RbVF6 (rubidium vanadium fluoride) [R-3m, #166] by r2SCAN -> lowest ω_opt(Γ) (< 0 if imaginary) -34.93 1/cm
NaCaInF6 (sodium calcium indium fluoride) [P3, #143] by SevenNet-0 (machine-learned potential) -> lowest ω_opt(Γ) (< 0 if imaginary) 60.40 1/cm
Pb2Ge2STe3 [R3m, #160], (0001) in-plane biaxial strain of +3.6%, no out-of-plane cell relaxation by PET-OMat-S (machine-learned potential) -> lowest ω_opt(Γ) (< 0 if imaginary) 10.88 1/cm
Na2PtI6 (sodium platinum iodide) [R-3, #148] by HSE06+D3(BJ) -> lowest ω_opt(Γ) (< 0 if imaginary) 38.12 1/cm
NbVO5 (niobium vanadium oxide) [Ama2, #40], +3.6% equibiaxial strain in (001) by PBEsol -> lowest ω_opt(Γ) (< 0 if imaginary) 51.83 1/cm, mean electronic dielectric constant ε_∞ 3.727, mean long-wavelength refractive index 1.931
intermetallic Ta2W4Mo [R-3m, #166] by PBEsol -> lowest ω_opt(Γ) (< 0 if imaginary) 133.4 1/cm
SnGe4 (tin germanide) [R3m, #160], -0.8% uniaxial deformation along [0001] by PET-OMat-S (machine-learned potential) -> lowest ω_opt(Γ) (< 0 if imaginary) 33.94 1/cm
Pb3Ge2S3Se2 [R3m, #160] by PBEsol -> lowest ω_opt(Γ) (< 0 if imaginary) 22.18 1/cm
intermetallic Au5Ag [Cmmm, #65], -1% uniaxial deformation along [010] by PBEsol -> lowest ω_opt(Γ) (< 0 if imaginary) 70.41 1/cm
CuAu-ordered GaAlN2 by PBEsol -> lowest ω_opt(Γ) (< 0 if imaginary) 251.5 1/cm, lattice thermal conductivity perpendicular to the c axis at 300 K 145.8 W m-1 K-1, isotopically pure lattice thermal conductivity κ_pure at 300 K, averaged over x, y and z 141.6 W m-1 K-1
intermetallic WPt2Cu [P4/mmm, #123], (100) in-plane biaxial strain of +1.5%, no out-of-plane cell relaxation by r2SCAN -> lowest ω_opt(Γ) (< 0 if imaginary) 91.98 1/cm
RbCsTl2BrCl3 [Pm, #6] by PET-OMAD-S (machine-learned potential) -> lowest ω_opt(Γ) (< 0 if imaginary) 20.45 1/cm
Te [R-3, #148] by HSE06 -> lowest ω_opt(Γ) (< 0 if imaginary) 55.91 1/cm
intermetallic Y2PdAg [P4/mmm, #123] by PET-OMat-S (machine-learned potential) -> lowest ω_opt(Γ) (< 0 if imaginary) 78.19 1/cm
intermetallic MgYSn2 [P4/mmm, #123] by PET-OMat-S (machine-learned potential) -> lowest ω_opt(Γ) (< 0 if imaginary) 81.43 1/cm
HgGa2S2Se2 [C2, #5], external pressure of 2 GPa by PBEsol -> lowest ω_opt(Γ) (< 0 if imaginary) 49.12 1/cm
Ba2Cu3AgO4 (barium copper silver oxide) [C2/m, #12], -2% uniaxial deformation along [010] by r2SCAN -> lowest ω_opt(Γ) (< 0 if imaginary) 20.97 1/cm, mean electronic dielectric constant ε_∞ 5.513, mean long-wavelength refractive index 2.348
InGaS2 (indium gallium sulfide) [R3m, #160], -0.5% uniaxial deformation along [0001] by rVV10 -> lowest ω_opt(Γ) (< 0 if imaginary) 23.59 1/cm
Cd4SeTe3 [Pm, #6] by PBEsol -> lowest ω_opt(Γ) (< 0 if imaginary) 26.69 1/cm
hcp Ar [P63/mmc, #194], external pressure of 4 GPa by PBEsol+D3(BJ) -> lowest ω_opt(Γ) (< 0 if imaginary) 70.82 1/cm
Sr2PtPd3 [R-3m], +0.8% biaxial strain in the (10-10) plane by PET-MAD-S 1.6 (machine-learned potential) -> lowest ω_opt(Γ) (< 0 if imaginary) 78.91 1/cm
TaNb3C2Sb2 [P3m1, #156] by r2SCAN -> lowest ω_opt(Γ) (< 0 if imaginary) 78.24 1/cm
Zn3As2O8 [P-1, #2] by HSE06 -> lowest ω_opt(Γ) (< 0 if imaginary) 40.83 1/cm
Ru3Zn [P-6m2], +2% biaxial strain in the (10-10) plane by HSE06 -> lowest ω_opt(Γ) (< 0 if imaginary) 84.94 1/cm
Rb2PdH6 (rubidium palladium hydride) [Fm-3m, #225], -0.8% uniaxial deformation along [110] by PBEsol -> lowest ω_opt(Γ) (< 0 if imaginary) 74.78 1/cm, mean electronic dielectric constant ε_∞ 2.855, mean long-wavelength refractive index 1.690
LaBi2O4Cl [P4/mmm, #123] by PBEsol -> lowest ω_opt(Γ) (< 0 if imaginary) 51.09 1/cm
RbIO3 [R3m, #160] by r2SCAN -> lowest ω_opt(Γ) (< 0 if imaginary) 77.82 1/cm
NaBrCl2 [R-3m, #166] by PBEsol -> lowest ω_opt(Γ) (< 0 if imaginary) -52.32 1/cm, mean electronic dielectric constant ε_∞ 3.679, mean long-wavelength refractive index 1.918, optical anisotropy Δn (n_e − n_o) 0.691
NbSi2 (niobium silicide) [Cmcm, #63], (001) in-plane biaxial strain of +2.4%, no out-of-plane cell relaxation by PBEsol -> lowest ω_opt(Γ) (< 0 if imaginary) 89.10 1/cm
rock-salt CdS [Fm-3m, #225], (110) in-plane biaxial strain of +1%, no out-of-plane cell relaxation by rVV10 -> lowest ω_opt(Γ) (< 0 if imaginary) 103.4 1/cm
intermetallic AlHfZn [I4mm, #107] by PET-OMat-S (machine-learned potential) -> lowest ω_opt(Γ) (< 0 if imaginary) 119.6 1/cm
Ge2STe [Cm], -1% biaxial strain in the (001) plane by PBEsol -> lowest ω_opt(Γ) (< 0 if imaginary) 64.14 1/cm, average lattice thermal conductivity at 300 K 1.654 W m-1 K-1, isotopically pure lattice thermal conductivity κ_pure at 300 K, averaged over x, y and z 1.667 W m-1 K-1